First-principles data

We ran ωB97M-V/SMD//B3LYP-D4 with no outer waters on aqueous [Ta(C5H9NO2)(OH)5] (octahedral, singlet, ligand bound by 1 carboxyl O, protonated at amine N; ligand, in any protonation state: L-prolinate) and found that its HOMO energy level (E_HOMO) is -10.456 eV, its energy of the lowest unoccupied molecular orbital (which may be diffuse) is 0.759 eV, its continuum solvation free energy ΔG_solv is -239.7 kJ mol⁻¹ and its electric dipole moment (μ) is 22.89 D. We ran rev-vdW-DF2 on an ordered monolayer of the phosphonic acid C10H6F17O3P (R-PO(OH)2 → RPO3H* + H*, R = 1H,1H,2H,2H-perfluorodecyl, H* on a surface anion) on bare wurtzite ZnO(10-10) (Γ = 2.39 molecules nm⁻², 2/cell) (remark: this kind of calculation missed its lab check; such tilts were far too large) and found that its average chain tilt angle with respect to the surface normal is 53.5 degrees. When a Zn atom (bonded to 4 O; 2.81 Å from the defect) at interstitial H (charge +1; as a hydroxyl; nearest metals Ga at 2.4 Å, In at 2.6 Å, In at 2.7 Å, Zn at 2.8 Å and In at 3.0 Å) in a-InGaZnO (In:Ga:Zn = 3:1:1) is calculated with HSE06 on r2SCAN geometries (remark: such values missed their lab check; a learned potential made the glass), the ⁶⁷Zn quadrupole coupling C_Q (eQV_zz/h) is 12.1 MHz. We ran HSE06 on r2SCAN geometries on an O atom (bonded to 2 In and 1 Ga; 2.89 Å from the defect) at an O vacancy holding one H (charge +1; as H on metal; the missing O was bonded to 2 In, 1 Ga and 1 Zn; nearest metals In at 2.0 Å, Zn at 2.1 Å, In at 2.4 Å, Ga at 3.0 Å and Ga at 3.3 Å) in amorphous In-Ga-Zn oxide (In:Ga:Zn = 1:3:2) (remark: such values missed their lab check; a learned potential made the glass) and found that its ¹⁷O QCC (C_Q) is 4.06 MHz.